intermetallic Ru2CuAl3 in P4/mmm, no. 123 by PET-MAD-S 1.6 (machine-learned potential) => isotropic shear modulus μ (Hill approximation) 101.9 GPa, Hill-averaged Young's modulus 254.3 GPa, C11 272.3 GPa, C12 124.0 GPa, C13 106.8 GPa, C33 288.7 GPa
intermetallic BaAu2Ga2 in P4/nmm, no. 129, In atom occupying a Ga lattice site (In_Ga) (4-fold site), 1 out of 16 by r2SCAN => substitutional energy -0.02 eV
gold aluminum sulfide (AuAlS2) in P42/m, no. 84, (101) surface, 12.5-Å-thick slab by HSE06 => γ_surf 0.36 J/m2
intermetallic HfPdCuGa in F-43m, no. 216, Mo atom occupying a Hf lattice site (Mo_Hf), 1 out of 8 by OFR2 (remark: doubtful: it includes the strain energy of another functional's geometry) => substitutional energy 2.19 eV
actinium thallium iodide (AcTlI), neutral Tl antisite on the I site (Tl_I) in a sheet, 24-atom simulation cell by PBEsol => calculated highest occupied to lowest unoccupied eigenvalue gap 0.065 eV
MgLaRhSi2 in I-4m2, Sn substituting for Si, 1 in 10 by HSE06 => electronic density of states near the Fermi level (within about 0.4 eV) 0.344 states/eV per atom
Hf2CSe in P63/mmc, (11-20) surface, 6.8 Å film by HSE06 => calculated band-gap energy 0.00 eV
ordered Cd0.625Zn0.375Se0.25Te0.75 in R3m, no. 160, neutral vacant Te site (Va_Te) (site 1 of 6), 48 atoms per supercell, pure elements as reference by r2SCAN => formation energy E_f 2.45 eV
TeAsI in P21/m, no. 11, 2D form, 4-layer-thick film by HSE06+D3 => energy of cleavage 0.19 J/m2
PdNiAu2Sn4 in P2/m, Al substituting for Sn (6-fold site), 1 in 16 by BEEF-vdW => electronic density of states near the Fermi level (within about 0.4 eV) 0.423 states/eV per atom
intermetallic MoPd2 in I4/mmm, no. 139, Cu atom occupying a Pd lattice site (Cu_Pd), 1 out of 18 by r2SCAN => electronic density of states near the Fermi level (within about 0.4 eV) 0.705 states/eV per atom
platinum bismuth selenide (PtBiSe) in P213, no. 198, Pb atom occupying a Bi lattice site (Pb_Bi), 1 out of 8 by r2SCAN => unit cell dimension a 6.497 Å, average distance from the dopant site to its 4 nearest neighbors 2.779 Å, relative change in volume per atom -0.341 %
niobium tungsten telluride (Nb3WTe8), 2D form by r2SCAN => average nearest-neighbor distance 2.762 Å, distance between the outermost atomic planes 3.899 Å, unit cell dimension a 7.347 Å, avg. distance from W to its 6 NNs 2.744 Å, avg. distance from Nb to its 6 NNs 2.808 Å
CsCl-type PdIn, Rh atom occupying an In lattice site (Rh_In), 12.5% Rh substitution by MS0 => electronic density of states near the Fermi level (within about 0.4 eV) 0.381 states/eV per atom
YAl4Sn in F-43m, neutral Sn vacancy, 48-atom cell, from the pure elements by PBEsol => formation energy E_f 1.39 eV
KNa2Sb in Fm-3m, (110) surface, 10.9 Å film by r2SCAN => E_vac − E_VBM 3.22 eV
strontium gold antimonide (SrAu4Sb) in F-43m, no. 216, neutral B in an interstitial position (B_i), 24 atoms per supercell, pure elements as reference by r2SCAN => formation energy E_f 1.30 eV
calcium scandium bismuth oxide (Ca2ScBiO6) in P21/c, no. 14 by r2SCAN => unit cell dimension a 5.570 Å, length of lattice vector b 5.769 Å, c-axis lattice parameter 9.739 Å
ordered Ge1.75Si0.25C in P3m1, no. 156, neutral vacant Ge site (Va_Ge) (site 2 of 7), 36-atom simulation cell by r2SCAN => electronic density of states near the Fermi level (within about 0.4 eV) 0.147 states/eV per atom
Ba2CaRuO6 in Fm-3m by r2SCAN (remark: not the ground state) => bulk modulus B0 123 GPa
intermetallic Ba2Ag in I4/mmm, no. 139, (110) surface, 11.5-Å-thick slab by HSEsol+SOC => electronic density of states near the Fermi level (within about 0.2 eV) 0.993 states/eV per atom
TiCo6Al5 in Cmmm, neutral Co vacancy (next to 6 Al and 2 Ti), 36-atom cell by HSE06 => electronic density of states near the Fermi level (within about 0.4 eV) 0.273 states/eV per atom
ordered Mo0.875W0.125N in C2/m, no. 12 by HSE06 => calculated band-gap energy 0.00 eV
Mg2CuAs2O8 in P-1 by r2SCAN => formation energy per atom -1.86 eV/atom
intermetallic MoFeRhNi in I-4m2, no. 119, (100) surface, 3.6-Å-thick slab by PBEsol => electronic density of states near the Fermi level (within about 0.2 eV) 1.205 states/eV per atom, largest atomic spin magnetic moment 2.382 μB
NbTi2Te2Se4 in C2/m by HSE06 (remark: doubtful: it includes the strain energy of another functional's geometry) => formation energy per atom -1.00 eV/atom
rhodium platinum germanide (RhPtGe) in F-43m, no. 216, Ni atom occupying a Rh lattice site (Ni_Rh), 1 out of 8 by r2SCAN+rVV10 => electronic density of states near the Fermi level (within about 0.4 eV) 0.312 states/eV per atom
Cd2ZnSSe2 in Cmc21, no. 36 by HISS => calculated smallest direct gap 2.383 eV
SnPt2S4Se2 in P3m1, no. 156, neutral vacant S site (Va_S) (site 2 of 4), 36-atom simulation cell by TASK => calculated widest DOS gap near the Fermi level EF 0.248 eV, calculated highest occupied to lowest unoccupied eigenvalue gap 0.248 eV
copper rhodium tin selenide (CuRhSnSe4) in Imma, no. 74, Cd atom occupying a Rh lattice site (Cd_Rh), 1 out of 4 by HSE06 => calculated widest DOS gap near the Fermi level EF 0.684 eV, calculated highest occupied to lowest unoccupied eigenvalue gap 0.000 eV
rubidium indium iodide (RbIn4I5), (100)-oriented film, ~11 Å thick ({310} of the parent cubic lattice), outermost In replaced by Au by mTASK => E_vac − E_VBM 4.87 eV
Ti3TaC2N2 in R-3m, no. 166, Nb atom occupying a Ta lattice site (Nb_Ta), 1 out of 4 by r2SCAN => unit cell dimension a 3.057 Å, c-axis lattice parameter 29.92 Å, average distance from the dopant site to its 6 nearest neighbors 2.211 Å, relative change in volume per atom 0.077 %